DFT results

Q: What does PBEsol+DMFT give for Cr_Cu in anti-ReO3 Cu3N (4.17% Cr substitution)?
A: The maximum long-time d-shell magnetic moment in the paramagnetic phase is 4.457 Bohr magnetons and the max. instantaneous d moment is 4.520 Bohr magnetons.

Task: estimate the PBEsol+DMFT result for S_Se (4-fold site) in monoclinic CaCr2Se4 (P2/m, No. 10) (1 out of 16).
Answer: maximum long-time d-shell magnetic moment in the paramagnetic phase 3.299 Bohr magnetons and max. instantaneous d moment 3.499 Bohr magnetons

Task: estimate the PBEsol+DMFT result for rhombohedral Fe3Ga2 (10-11) (R-3m, No. 166) (thickness t = 10.1 Å).
Answer: maximum long-time d-shell magnetic moment in the paramagnetic phase 2.437 Bohr magnetons and max. instantaneous d moment 2.689 Bohr magnetons

Task: estimate the PBEsol+DMFT result for W_Cr in hexagonal La2CrAl3 (P6_3/mmc, No. 194) (1 out of 6).
Answer: maximum long-time d-shell magnetic moment in the paramagnetic phase 4.062 Bohr magnetons and max. instantaneous d moment 4.198 Bohr magnetons

Q: What does PBEsol+DMFT give for tetragonal Fe2Co (I4/mmm, No. 139)?
A: The maximum long-time d-shell magnetic moment in the paramagnetic phase is 2.144 Bohr magnetons and the max. instantaneous d moment is 2.536 Bohr magnetons.

Task: estimate the PBEsol+DMFT result for trigonal Mo3MnGa2C2 (P3m1, No. 156).
Answer: maximum long-time d-shell magnetic moment in the paramagnetic phase 1.816 Bohr magnetons and max. instantaneous d moment 2.556 Bohr magnetons

Q: What does PBEsol+DMFT give for monoclinic LiLa2RuO6 (C2/m, No. 12) (remark: not the ground state)?
A: The maximum long-time d-shell magnetic moment in the paramagnetic phase is 2.309 Bohr magnetons and the max. instantaneous d moment is 2.635 Bohr magnetons.

Task: estimate the PBEsol+DMFT result for V_Ru^0 in cubic NbRu2Fe (Fm-3m, No. 225) (32-atom host supercell).
Answer: maximum long-time d-shell magnetic moment in the paramagnetic phase 2.860 Bohr magnetons and max. instantaneous d moment 3.016 Bohr magnetons

Q: What does PBEsol+DMFT give for V_Sr^0 in tetragonal perovskite SrNbO3 (I4/mcm, No. 140) (40-atom host supercell)?
A: The maximum long-time d-shell magnetic moment in the paramagnetic phase is 0.135 Bohr magnetons and the max. instantaneous d moment is 1.457 Bohr magnetons.

Task: estimate the PBEsol+DMFT result for rhombohedral La2FeAlO6 (R-3, No. 148) (remark: not the ground state).
Answer: maximum long-time d-shell magnetic moment in the paramagnetic phase 4.682 Bohr magnetons and max. instantaneous d moment 4.711 Bohr magnetons

Task: estimate the PBEsol+DMFT result for V_F^0 in trigonal BaMnZnF6 (P312, No. 149) (27-atom host supercell).
Answer: maximum long-time d-shell magnetic moment in the paramagnetic phase 4.923 Bohr magnetons and max. instantaneous d moment 4.930 Bohr magnetons

Q: What does PBEsol+DMFT give for trigonal PdNi2 (P-3m1, No. 164)?
A: The maximum long-time d-shell magnetic moment in the paramagnetic phase is 0.541 Bohr magnetons, the max. instantaneous d moment is 1.062 Bohr magnetons and the quasiparticle mass renormalization is 2.723.

Q: What does PBEsol+DMFT give for monoclinic V2Se3 (0 1 0) (P2_1/m, No. 11) (thickness t = 9.8 Å)?
A: The maximum long-time d-shell magnetic moment in the paramagnetic phase is 0.889 Bohr magnetons, the max. instantaneous d moment is 2.010 Bohr magnetons and the quasiparticle mass renormalization is 1.693.

Q: What does PBEsol+DMFT give for a (0001) film of TiGe2 (about 11 Å thick, with Hf for the outermost Ti)?
A: The maximum long-time d-shell magnetic moment in the paramagnetic phase is 0.114 Bohr magnetons, the max. instantaneous d moment is 1.635 Bohr magnetons and the quasiparticle mass renormalization is 1.060.

Q: What does PBEsol+DMFT give for a neutral Pt vacancy (site 3 of 4) in Zr2MnPt9 (P4/mmm) (24-atom cell)?
A: The maximum long-time d-shell magnetic moment in the paramagnetic phase is 4.087 Bohr magnetons and the max. instantaneous d moment is 4.163 Bohr magnetons.

Task: estimate the PBEsol+DMFT result for rhombohedral Ti3In2 (10-11) (R-3m, No. 166) (thickness t = 11.7 Å).
Answer: maximum long-time d-shell magnetic moment in the paramagnetic phase 0.520 Bohr magnetons, max. instantaneous d moment 1.744 Bohr magnetons and quasiparticle mass renormalization 1.399

Task: estimate the PBEsol+DMFT result for N_O (site 2 of 2) in rhombohedral Sc2VAlO6 (R3, No. 146) (16.7% N substitution).
Answer: maximum long-time d-shell magnetic moment in the paramagnetic phase 1.034 Bohr magnetons and max. instantaneous d moment 1.650 Bohr magnetons

Task: estimate the PBEsol+DMFT result for orthorhombic Mn3B4 (1 0 0) (Immm, No. 71) (thickness t = 4.4 Å).
Answer: maximum long-time d-shell magnetic moment in the paramagnetic phase 3.025 Bohr magnetons and max. instantaneous d moment 3.310 Bohr magnetons

Q: What does PBEsol+DMFT give for B_i^0 in monoclinic CaFe4Al8 (C2/m, No. 12) (26-atom host supercell)?
A: The maximum long-time d-shell magnetic moment in the paramagnetic phase is 1.012 Bohr magnetons and the max. instantaneous d moment is 1.910 Bohr magnetons.

Task: estimate the PBEsol+DMFT result for Al_Pd^0 in tetragonal HfFePdAl (I-4m2, No. 119) (32-atom host supercell).
Answer: maximum long-time d-shell magnetic moment in the paramagnetic phase 0.853 Bohr magnetons and max. instantaneous d moment 1.850 Bohr magnetons

Q: What does PBEsol+DMFT give for hexagonal Zr3Rh2AuAl3 (10-10) (P-62m, No. 189) (thickness t = 6.3 Å)?
A: The maximum long-time d-shell magnetic moment in the paramagnetic phase is 0.052 Bohr magnetons, the max. instantaneous d moment is 1.212 Bohr magnetons and the quasiparticle mass renormalization is 1.017.

Q: What does PBEsol+DMFT give for Zr_Fe in full-Heusler Co2FeSi (1 out of 8)?
A: The maximum long-time d-shell magnetic moment in the paramagnetic phase is 2.462 Bohr magnetons and the max. instantaneous d moment is 2.679 Bohr magnetons.

Task: estimate the PBEsol+DMFT result for Zr_Nb (4-fold site) in tetragonal SrNb5O8 (P4/m, No. 83) (1 out of 10).
Answer: maximum long-time d-shell magnetic moment in the paramagnetic phase 0.061 Bohr magnetons and max. instantaneous d moment 1.541 Bohr magnetons

Q: What does PBEsol+DMFT give for V_O^0 (site 1 of 2) in rhombohedral FeZnSn2O6 (R3, No. 146) (40-atom host supercell)?
A: The maximum long-time d-shell magnetic moment in the paramagnetic phase is 3.866 Bohr magnetons and the max. instantaneous d moment is 3.884 Bohr magnetons.

Q: What does PBEsol+DMFT give for tetragonal Co8Al3B (P422, No. 89)?
A: The maximum long-time d-shell magnetic moment in the paramagnetic phase is 0.569 Bohr magnetons, the max. instantaneous d moment is 1.493 Bohr magnetons and the quasiparticle mass renormalization is 2.008.

Q: What does PBEsol+DMFT give for trigonal Sn2NiF6 (P-3, No. 147)?
A: The maximum long-time d-shell magnetic moment in the paramagnetic phase is 1.931 Bohr magnetons and the max. instantaneous d moment is 1.949 Bohr magnetons.

Q: What does PBEsol+DMFT give for Si_Pt in Cu3Au-type PtNi3 (1 out of 8)?
A: The maximum long-time d-shell magnetic moment in the paramagnetic phase is 0.309 Bohr magnetons and the max. instantaneous d moment is 1.056 Bohr magnetons.

Task: estimate the PBEsol+DMFT result for Pb substituting for Tl in NaMoTl2F6 (Fm-3m) (1 in 6).
Answer: maximum long-time d-shell magnetic moment in the paramagnetic phase 2.859 Bohr magnetons and max. instantaneous d moment 2.954 Bohr magnetons

Task: estimate the PBEsol+DMFT result for Ta_V in triclinic VMo2S4 (P-1, No. 2) (1 out of 4).
Answer: maximum long-time d-shell magnetic moment in the paramagnetic phase 2.265 Bohr magnetons and max. instantaneous d moment 2.655 Bohr magnetons

Task: estimate the PBEsol+DMFT result for tetragonal ErTiSi (P4/nmm, No. 129).
Answer: maximum long-time d-shell magnetic moment in the paramagnetic phase 0.295 Bohr magnetons, max. instantaneous d moment 1.654 Bohr magnetons and quasiparticle mass renormalization 1.203

Task: estimate the PBEsol+DMFT result for a (100)-oriented film of YMn2GeSi (~8 Å thick, outermost Mn replaced by Re).
Answer: maximum long-time d-shell magnetic moment in the paramagnetic phase 0.846 Bohr magnetons, max. instantaneous d moment 2.153 Bohr magnetons and quasiparticle mass renormalization 1.448

Task: estimate the PBEsol+DMFT result for S_i^0 in monoclinic Hf2Zr2VS10 (C2/m, No. 12) (30-atom host supercell).
Answer: maximum long-time d-shell magnetic moment in the paramagnetic phase 1.635 Bohr magnetons and max. instantaneous d moment 2.184 Bohr magnetons